{"compound": "zinc selenide", "space_group": "P4/nmm", "method": "PBE+D3(BJ)", "lowest zone-centre optic mode frequency (negative when imaginary) [1/cm]": 82.91, "mean high-frequency relative permittivity": 7.686, "observed": "ZnSe (F-43m): electronic permittivity 5.7"}
{"compound": "NaCu₂", "space_group": "Fd3̄m", "system": "lattice parameters set to NaAg₂ values", "method": "GGA-PBEsol", "lowest zone-centre optic mode frequency (negative when imaginary) [1/cm]": 39.55}
{"compound": "HfPdAl", "space_group": "F4̄3m", "method": "r²SCAN", "lowest zone-centre optic mode frequency (negative when imaginary) [1/cm]": 165.3}
{"compound": "ScY₂AlN₄", "space_group": "P4̄2m", "method": "GGA-PBE", "lowest zone-centre optic mode frequency (negative when imaginary) [1/cm]": 135.5}
{"compound": "HfPtSi", "space_group": "F-43m", "method": "optB88-vdW", "lowest zone-centre optic mode frequency (negative when imaginary) [1/cm]": 176.5}
{"compound": "TiGeO₄", "space_group": "P4̄2₁m", "system": "lattice parameters set to SnGeO₄ values", "method": "GGA-PBE", "lowest zone-centre optic mode frequency (negative when imaginary) [1/cm]": -161.2}
{"compound": "WSeTe", "system": "freestanding sheet, +0.75% uniaxial strain along the shortest lattice vector", "method": "CHGNet 0.3.0 (machine-learned potential)", "lowest zone-centre optic mode frequency (negative when imaginary) [1/cm]": 97.04}
{"compound": "CuAuTe₂", "space_group": "R3̄m", "method": "PET-OMat-S (machine-learned potential)", "lowest zone-centre optic mode frequency (negative when imaginary) [1/cm]": -57.24}
{"compound": "CuAu-ordered In₀.₅Ga₀.₅Sb", "method": "CHGNet 0.3.0 (machine-learned potential)", "lowest zone-centre optic mode frequency (negative when imaginary) [1/cm]": 38.32}
{"compound": "Ga2AlAs3", "space_group": "Imm2", "system": "-0.8% uniaxial strain along [010]", "method": "GGA-PBE", "lowest zone-centre optic mode frequency (negative when imaginary) [1/cm]": 74.13}
{"compound": "MgGaAlSe₄", "space_group": "I4̄", "system": "4 GPa", "method": "r²SCAN", "lowest zone-centre optic mode frequency (negative when imaginary) [1/cm]": 85.32, "mean high-frequency relative permittivity": 5.653, "polarization-averaged long-wavelength refractive index": 2.378, "optical birefringence (extraordinary minus ordinary)": 0.039}
{"compound": "Fe₃CoPt₄Ni₄", "space_group": "Pmm2", "method": "EAM (force field)", "lowest zone-centre optic mode frequency (negative when imaginary) [1/cm]": 65.50}
{"compound": "ordered In₀.₅Ga₀.₅P", "space_group": "P3m1", "system": "(0001) in-plane biaxial strain of -1.2%", "method": "r²SCAN", "lowest zone-centre optic mode frequency (negative when imaginary) [1/cm]": 63.63}
{"compound": "BaCaSn₂O₆", "space_group": "P4/mmm", "method": "MACE-MPA-0 (machine-learned potential)", "lowest zone-centre optic mode frequency (negative when imaginary) [1/cm]": -138.4}
{"compound": "alpha-cesium chloride", "space_group": "Pm3̄m", "system": "(111) in-plane biaxial strain of +1%", "method": "GGA-PBEsol", "lowest zone-centre optic mode frequency (negative when imaginary) [1/cm]": 85.78, "mean high-frequency relative permittivity": 2.959, "polarization-averaged long-wavelength refractive index": 1.720, "optical birefringence (extraordinary minus ordinary)": 0.006, "observed": "unstrained CsCl (B2, Pm-3m): refractive index 1.6398 (at 589 nm); unstrained CsCl (Pm-3m): electronic permittivity 2.62 (square of refractive index)"}
{"compound": "TiAlO₃", "space_group": "R32", "method": "SevenNet-0 (machine-learned potential)", "lowest zone-centre optic mode frequency (negative when imaginary) [1/cm]": 160.2}
{"compound": "PbZnS2", "space_group": "P3m1", "system": "on the lattice of HgZnS2", "method": "PET-MAD-S 1.6 (machine-learned potential)", "lowest zone-centre optic mode frequency (negative when imaginary) [1/cm]": -31.71}
{"compound": "rock-salt silver chloride", "system": "+2.4% biaxial strain parallel to (111), zero out-of-plane strain", "method": "PBE+D3(BJ)", "lowest zone-centre optic mode frequency (negative when imaginary) [1/cm]": 92.00}
{"compound": "ZrPtGe", "space_group": "F4̄3m", "system": "6 GPa", "method": "GGA-PBEsol", "lowest zone-centre optic mode frequency (negative when imaginary) [1/cm]": 189.6, "mean high-frequency relative permittivity": 16.73}
{"compound": "SiGe", "space_group": "R-3m", "system": "-1% biaxial strain in the (11-20) plane", "method": "MACE-MPA-0 (machine-learned potential)", "lowest zone-centre optic mode frequency (negative when imaginary) [1/cm]": 82.76}
{"compound": "ordered Ga₀.₂₅Al₀.₇₅N", "space_group": "P3m1", "method": "PET-MAD-S 1.6+D3(BJ) (machine-learned potential)", "lowest zone-centre optic mode frequency (negative when imaginary) [1/cm]": 136.0}
{"compound": "ordered Sn₀.₂₅Si₀.₇₅", "space_group": "P4̄m2", "system": "+2% biaxial strain parallel to (110), zero out-of-plane strain", "method": "GGA-PBE", "lowest zone-centre optic mode frequency (negative when imaginary) [1/cm]": 104.6}
{"compound": "B1 sodium iodide", "system": "-4.5% strain along the [111] axis, no transverse cell relaxation", "method": "MACE-MPA-0 (machine-learned potential)", "lowest zone-centre optic mode frequency (negative when imaginary) [1/cm]": 107.2}
{"compound": "ordered chalcopyrite zinc tin phosphide", "method": "PET-MAD-S 1.6 (machine-learned potential)", "lowest zone-centre optic mode frequency (negative when imaginary) [1/cm]": 87.14}
{"compound": "delafossite CuRhO₂", "space_group": "R3̄m", "system": "applied [0001]–[11̄00] shear of +2.25%", "method": "GGA-PBEsol", "lowest zone-centre optic mode frequency (negative when imaginary) [1/cm]": 135.3}
{"compound": "CsAg2In2As3", "space_group": "P-4m2", "system": "+1.5% biaxial strain in the (001) plane, other dimensions held", "method": "GGA-PBEsol", "lowest zone-centre optic mode frequency (negative when imaginary) [1/cm]": -115.5}
{"compound": "t-hafnium oxide", "method": "DFT-LDA", "lowest zone-centre optic mode frequency (negative when imaginary) [1/cm]": 109.3, "mean high-frequency relative permittivity": 5.170, "polarization-averaged long-wavelength refractive index": 2.274, "optical birefringence (extraordinary minus ordinary)": -0.096, "observed": "HfO2 (phase not stated): electronic permittivity 4 (from refractive index squared), refractive index 1.95 (infrared)"}
{"compound": "InAl₂GaO₆", "space_group": "R3", "system": "+3% biaxial strain parallel to (0001), zero out-of-plane strain", "method": "GGA-PBE", "lowest zone-centre optic mode frequency (negative when imaginary) [1/cm]": 141.7, "mean high-frequency relative permittivity": 4.222, "polarization-averaged long-wavelength refractive index": 2.055, "optical birefringence (extraordinary minus ordinary)": -0.062}
{"compound": "Hf2AgCd", "space_group": "P4mm", "system": "-1.5% biaxial strain in the (001) plane", "method": "GGA-PBE", "lowest zone-centre optic mode frequency (negative when imaginary) [1/cm]": 80.30}
{"compound": "TiW", "space_group": "Cmmm", "system": "+3% strain along the [010] axis, no transverse cell relaxation", "method": "GGA-PBEsol", "lowest zone-centre optic mode frequency (negative when imaginary) [1/cm]": 147.7}
{"compound": "PtInAl", "space_group": "F4̄3m", "system": "(001) in-plane biaxial strain of +1.2%", "method": "DFT-LDA", "lowest zone-centre optic mode frequency (negative when imaginary) [1/cm]": 162.4}
{"compound": "ordered GaTe₀.₅Se₀.₅", "space_group": "P3̄m1", "system": "+1.5% strain along the [11̄00] axis, no transverse cell relaxation", "method": "MACE-MPA-0+D3(BJ) (machine-learned potential)", "lowest zone-centre optic mode frequency (negative when imaginary) [1/cm]": 22.09}